Calculated properties

Crystal, Space group, Case, Method, Remark, ⁴⁵Sc isotropic hfc constant [MHz], ⁴⁵Sc dipolar hyperfine coupling constant T (A∥ = a_iso + 2T) [MHz]
ordered Hf0.5Zr0.5O2, Pc, "scandium substitutional on hafnium next to an yttrium substitutional on zirconium (Sc_Hf–Y_Zr), polar orthorhombic phase, Hf and Zr in alternate (001) planes, charge -1, spin 1/2, about C1 symmetry, nucleus: Sc with 7 O at 2.11 to 2.33 Å, part of the defect, 2.12 Å from the atom with the most spin", DD-PBE0 on HSE06 geometries, transition-metal guests' couplings missed their lab check; this charge is never the stable one, -14.4, 0.24